First-principles data

Q: What does HSE06 + transition-state theory with r²SCAN prefactors give for a-In<sub>2</sub>O<sub>3</sub> with interstitial H (180-atom sample no. 4) (remark: a learned potential made the glass; the activation energy is too high, to judge by measurements)?
A: The log10 of the diffusivity's Arrhenius prefactor in cm²/s (charge +1, 100 to 400 °C) is -0.9.

Q: What does HISS + transition-state theory with r²SCAN prefactors give for hydrogen interstitial (H_i) in a-In-Ga-Zn-O with In:Ga:Zn = 1:3:6 (154-atom sample no. 7) (remark: a learned potential made the glass; the activation energy is too high, to judge by measurements)?
A: The log10 of the diffusivity's Arrhenius prefactor in cm²/s (charge +1, 100 to 400 °C) is -1.2.

Q: What does HISS + transition-state theory with r²SCAN prefactors give for oxygen vacancy in amorphous In–Ga–Zn–O (In:Ga:Zn = 3:1:2) (168-atom sample no. 7) (remark: a learned potential made the glass; not checked against measurements)?
A: The log10 of the diffusivity's Arrhenius prefactor in cm²/s (charge +2, 100 to 400 °C) is -0.2.

Task: estimate the HISS + transition-state theory with r²SCAN prefactors result for V_O defect in amorphous InGaZnO<sub>4</sub> with a low density of 5.53 g/cm³ (168-atom sample no. 1) (remark: a learned potential made the glass; not checked against measurements).
Answer: log10 of the diffusivity's Arrhenius prefactor in cm²/s (charge +2, 100 to 400 °C) -1.0